Computed values

zinc-blende AlP in F-43m, +2.4% uniaxial strain along [110] | DFT (PBE) | density 2.279 g/cm³ | mean distance to the nearest neighbour 2.385 Å | shortest distance from Al to its first shell of neighbours 2.385 Å | longest distance from Al to its first shell of neighbours 2.403 Å | mean transverse strain -0.605 %; vs measured: unstrained AlP (cubic, F-43m): density 2.4 g/cm³ (300 K)